Calculated properties

amorphous Ga-Zn oxide (Ga:Zn = 1:5), Ga atom (bonded to 4 O at 1.83 to 1.86 Å) (the lower in coupling of 2 such), defect-free, quenched sample 4 by r2SCAN with semicore states (remark: such values missed their lab check; a learned potential made the glass) → ⁷¹Ga quadrupolar coupling constant C_Q -18.4 MHz
heavily silicon-doped GaP (F-43m, 1.5×10²¹ dopant atoms/cm³ on 6.25% of the phosphorus sites), neutral dopants arranged periodically, fixed undoped r2SCAN cell, without spin-orbit interaction by LAK on r2SCAN geometries (remark: not checked against measurements) → EF depth below EV (undoped host in the RBA, same hole density p) 0.324 eV, D(EF) for rigid bands of the pure host at matched hole density 7.6e+21 per eV per cm³
monoclinic HfO2 [P21/c], Lu on Hf's site next to Sn on Hf's site, charge +1, spin 1, about C1 symmetry, nucleus: Sn with 6 O at 2.00 to 2.14 Å, part of the defect, 4.49 Å from the atom with the most spin by HSE (remark: the isotropic part lacks core polarization) → smallest-magnitude ¹¹⁹Sn A-tensor principal component 51.1 MHz, ¹¹⁹Sn HFC tensor principal value (second largest in magnitude) 52.3 MHz, tin-119 hyperfine tensor eigenvalue with the largest absolute value 61.5 MHz
Ru(0001), with a full layer of H in fcc hollows, C atom (bonded to 3 H, and to Ru of the surface) of intact adsorbed CH3, coverage 0.99 per nm² by RPBE ΔSCF on r2SCAN+rVV10 geometries (remark: not checked against measurements; at best metastable, as a reacted form is lower) → work-function-corrected C 1s binding energy shift vs. C with 4 bonded H neighbours in CH4 vapour (Φ of the adsorbate-free surface added) -3.20 eV
bare rutile SnO2(110), ordered monolayer of the alcohol C8H18O (R-OH → RO* + H*, R = octyl, H* on a surface anion), 4.66 molecules per nm², 2 per cell by BEEF-vdW on rev-vdW-DF2 geometries (remark: not checked against measurements; sensitive to the slab's thickness; protons moved, so the layer isn't quite the equation's product) → reaction energy per molecule relative to the uncoated surface and gas-phase molecules (negative = favorable) -1.29 eV
t-PbZr0.5Ti0.5O3(001) (space group P4mm) between Ni-terminated NiAl(001) electrodes in short circuit, 17 cation planes thick, ending in PbO, ordered alloy, CsCl-type NiAl strained to fit the film, abrupt single-domain model, planes counted from the interface that the polarization points away from by r2SCAN+rVV10 (remark: not checked against measurements) → electronic density of states D(EF) in cation layer 1 0.054 per eV per cation, electronic density of states D(EF) in cation layer 2 0.020 per eV per cation, electronic density of states D(EF) in cation layer 3 0.00085 per eV per cation, electronic density of states D(EF) in cation layer 4 0.00052 per eV per cation, electronic density of states D(EF) in cation layer 5 4.4e-05 per eV per cation, electronic density of states D(EF) in cation layer 6 2.9e-05 per eV per cation
the intermediate in the aqueous cleavage of the Si-H bond of SiH(SiH3)(OH)-H (a cluster model of silicon) by HF2⁻, 3 further explicit waters, etchant at 1 mol/L, associative path; at this point: adduct by B3LYP-D4/C-PCM → Si–H_LG distance (LG: leaving group) 1.486 Å, length of the new Si-F bond 1.866 Å, angle between the newly bound group and the leaving group at the reaction center 88 degrees
gas-phase dissociative ionization e⁻ + Co(iPr-amd)2 → Co(iPr-amd) + iPr-amd⁺ (rearranged) + 2 e⁻, iPr-amd: N,N'-diisopropylacetamidinato by PBE0-D3(BJ)//ωB97X-D3(BJ) (remark: not checked against measurements) → 0 K thermochemical threshold energy 9.81 eV
the gas-phase silylation Ni(CH2CHCH2)Cp + Si2Cl6 → Ni(SiCl3)Cp + SiCl3CH2CHCH2 by ωB97M-V//ωB97X-D3(BJ) → Eckart transmission coefficient κ at 100 °C (highest TS, triplet pathway) 1, Eckart transmission coefficient κ at 200 °C (highest TS, triplet pathway) 1, Eckart transmission coefficient κ at 300 °C (highest TS, triplet pathway) 1, Eckart transmission coefficient κ at 400 °C (highest TS, triplet pathway) 1
gas-phase N2H4 activation by CuI through oxidative addition to yield Cu(NH2)2I by transition-state theory with Eckart tunneling on PW6B95-D3(BJ)//ωB97X-D3(BJ) (remark: the same calculation in ωB97M-V missed its lab check on rates; spin-contaminated; part of the path wasn't followed, so the barrier may be higher; may be far slower at low pressure; the pair may be trapped as a complex) → log10 rate constant (cm3 molecule-1 s-1, 100 °C, high-P limit) -17.0, log10 rate constant (cm3 molecule-1 s-1, 200 °C, high-P limit) -16.2, log10 rate constant (cm3 molecule-1 s-1, 300 °C, high-P limit) -15.7, log10 rate constant (cm3 molecule-1 s-1, 400 °C, high-P limit) -15.3
adsorbate-free Pd(111), O atom (in C6H5CoO; bonded to C) of the adsorbed product of the step CoCp(CO)2 → Co(C5H5)(CO)* + CO*, coverage = 0.95/nm2 by RPBE ΔSCF on r2SCAN+rVV10 geometries (remark: its lab check passed, but had no case like this; may be in another magnetic state; the product may have lower forms) → binding energy of the O 1s photoemission line (zero at the Fermi level, calibrated using one measured line) 531.10 eV
P-4m2 phase of Si3Ge with thallium substituted for 3.12% of its germanium atoms (3.8×10²⁰ dopants per cm³), ordered alloy, neutral dopants in a periodic supercell, undoped r2SCAN lattice parameters by r²SCAN (remark: not checked against measurements) → average linear lattice strain if the cell were allowed to relax 0.135 %, lattice strain Δc/c₀ at zero stress 0.213 %, strain normal to the c axis if the cell were allowed to relax 0.097 %, (Δa/a)/N_dopant 3.59 Å^3, theoretical band gap change due to dopant-induced lattice strain alone 0.003 eV
Si3N4/Al0.25Ga0.75N system (polar Al0.25Ga0.75N orientations), N atom (bonded to 1 H at 1.01 Å and 3 Ga at 1.95 to 1.96 Å; bonded to the added H; 4.0 Å into the Al0.25Ga0.75N from the interface at the metal face (0001) of Al0.25Ga0.75N) at interstitial H (charge +1; 3.9 Å into the Al0.25Ga0.75N from the interface at the metal face (0001) of Al0.25Ga0.75N) in a stack by PBEsol ΔSCF on HSE06 geometries (remark: atoms' shifts narrowly missed their lab check; one small model of the interface) → N 1s binding energy shift with respect to the same atom without the defect 1.13 eV, N 1s chemical shift due to initial-state effects, relative to the same atom in the defect-free system 0.75 eV, final-state (screening) contribution to the N 1s binding energy shift relative to the same atom in the defect-free structure 0.38 eV
Ga-Zn-O in the amorphous phase (Ga:Zn at. ratio 1:1), random O atom, no defects by LAK with a full core hole on r2SCAN geometries (remark: such values missed their lab check; a learned potential made the glass) → 1σ spread of the O K-edge absorption centroid over 64 sites 0.22 eV, E_centroid (O K-edge XAS, 528–548 eV, 1 eV broadening, calibrated to expt. ZnO peak, avg. of the 27 sites bonded to 2 Ga + 1 Zn) 538.74 eV, E_centroid (O K-edge XAS, 528–548 eV, 1 eV broadening, calibrated to expt. ZnO peak, avg. of the 5 sites bonded to 2 Ga + 2 Zn) 538.74 eV, center of gravity of the O K-edge absorption from 528 to 548 eV (mean of the 5 sites coordinated to 3 Ga, 1 eV broadening, energy scale calibrated to the measured ZnO peak) 538.78 eV, E_centroid (O K-edge XAS, 528–548 eV, 1 eV broadening, calibrated to expt. ZnO peak, avg. of the 12 sites bonded to 1 Ga + 2 Zn) 538.58 eV, E_centroid (O K-edge XAS, 528–548 eV, 1 eV broadening, calibrated to expt. ZnO peak, avg. of the 12 sites bonded to 1 Ga + 3 Zn) 538.51 eV
monoclinic zirconia [P21/c, No. 14], Ge dopant on a Zr site next to a Ge dopant on a Zr site, defect charge of 0 by r²SCAN (remark: such values missed their lab check) → initial-state O 1s core-level binding energy shift relative to the pristine crystal for an atom 2.9 Å from the defect center -0.12 eV, initial-state O 1s core-level binding energy shift relative to the pristine crystal for an atom 3.0 Å from the defect center 0.23 eV, initial-state O 1s core-level binding energy shift relative to the pristine crystal for an atom 3.4 Å from the defect center -0.70 eV, initial-state O 1s core-level binding energy shift relative to the pristine crystal for an atom 3.7 Å from the defect center 0.08 eV, initial-state ΔEB(O 1s), defective minus perfect crystal, for a single atom 3.8 Å from the defect centre (lower signed value of 2 site types there) 0.22 eV, O 1s BE(defective) − BE(pristine), initial state only, single atom, higher-valued of 2 kinds of site at 3.8 Å from the defect centre 0.40 eV
C vacancy near the 4H-SiC/nitrided SiO2 interface, polar faces, 6.4 Å into the 4H-SiC from interface 1, the Si face, (0001), of 4H-SiC against nitrided SiO2, at a site bonded to 4 Si by HSE (remark: one site in one model; this method missed its lab check) → U_eff = E(q+1) + E(q−1) − 2E(q) at q = +1 0.07 eV, U_eff = E(q+1) + E(q−1) − 2E(q) at q = 0 1.23 eV, U_eff = E(q+1) + E(q−1) − 2E(q) at q = -1 0.12 eV